Calculated properties

CaLaCrSnO₆ (space group Pc) was studied in r2SCAN+U, where its magnetisation equals 0.29 T. ZrTiCSb (space group P-6m2) was studied in DFT-r2SCAN, where its states at the Fermi level equals 0.57 per eV per atom. Within DFT-r2SCAN, intermetallic Cu₂AuZn (space group Pmm2) is found to have an interband ε2 (0.5 eV) of 80, an interband ε2 (0.75 eV) of 39, an interband ε2 (1 eV) of 21, an interband ε2 (1.25 eV) of 9.6, an interband ε2 (1.5 eV) of 5.4 and an interband ε2 (2 eV) of 3.3. Hf₄BC₂ (space group Cmcm) was studied in DFT-r2SCAN, where its electrons per atom (filled shells, Hf 5d) equals 2.9, its band centre from the Fermi level (filled shells, Hf 5d) equals -2.83 eV, its electrons per atom (filled shells, B 2p) equals 2.7, its band centre from the Fermi level (filled shells, B 2p) equals -2.18 eV, its electrons per atom (filled shells, C 2p) equals 3.3 and its band centre from the Fermi level (filled shells, C 2p) equals -3.31 eV. Within DFT-r2SCAN, Ca4CuZn3 (space group Pmm2) is found to have a mean Bader basin volume (Ca) of 16.9 Å³, a mean Bader basin volume (Cu) of 33.0 Å³ and a mean Bader basin volume (Zn) of 34.7 Å³. palladium boride (Pd₄B) (space group I4₁/amd) was studied in DFT-r2SCAN, where its states at the Fermi level equals 0.32 per eV per atom. intermetallic PtAgAu₄ (space group Cmmm) was studied in DFT-r2SCAN, where its absorption of a small sphere in water (400 to 700 nm) equals 22 μm²/μm³ and its absorption of a small sphere in water (700 to 1350 nm) equals 4.7 μm²/μm³. Within DFT-r2SCAN, sodium barium niobium oxide (NaBa₃NbO₆) (space group R-3c) is found to have a bulk over shear modulus of 2.14, a longitudinal sound speed of 5.14 km/s, a transverse sound speed of 2.76 km/s, a mean sound speed of 3.08 km/s, a Debye temperature of 359 K and a minimum lattice thermal conductivity of 0.91 W/(m K). intermetallic CeNiGa (space group P-62m) was studied in DFT-r2SCAN, where its elastic constant (C11) equals 143 GPa, its elastic constant (C12) equals 50.9 GPa, its elastic constant (C13) equals 98.4 GPa, its elastic constant (C33) equals 169 GPa and its elastic constant (C44) equals 53.1 GPa. Within DFT-r2SCAN, strontium rhodium silicide (SrRh₄Si₃) (space group P4/mmm) is found to have a volume of 17 Å³/atom. Within DFT-r2SCAN, potassium neptunium oxide (KNp₃O₉) (space group Pm) is found to have a volume of 18 Å³/atom. Within r2SCAN shifted to the HSE06 gap, lead mercury zinc fluoride (PbHg₂ZnF₈) (space group P2/m) is found to have a refractive index at 589 nm (at 26° from a) of 1.76, a refractive index at 589 nm (along b) of 1.80 and a refractive index at 589 nm (at 24° from c) of 1.80. Within DFT-r2SCAN, intermetallic LaCu₂Ga (space group P6₃/mmc) is found to have an absorption of a small sphere in water (400 to 700 nm) of 24 μm²/μm³ and an absorption of a small sphere in water (700 to 1350 nm) of 5.4 μm²/μm³. Within DFT-r2SCAN, intermetallic YMgAu₂Al₂ (space group P-3m1) is found to have a bulk modulus of 94 GPa. YScSe3 (space group R3c) was studied in r2SCAN+rVV10 shifted to the HSE06 gap, where its refractive index at long wavelengths equals 2.67, its electronic permittivity equals 7.11, its refractive index at 589 nm equals 2.98, its birefringence at long wavelengths equals 0.000, its birefringence at 589 nm equals 0.030 and its onset of direct absorption at 1 per μm equals 2.58 eV. Within DFT-r2SCAN, Zr2Ir5Sn (space group Pbam) is found to have a nearest neighbours (Zr–Ir) of 2.72 Å, a nearest neighbours (Ir–Sn) of 2.75 Å and a nearest neighbours (Ir–Ir) of 2.80 Å.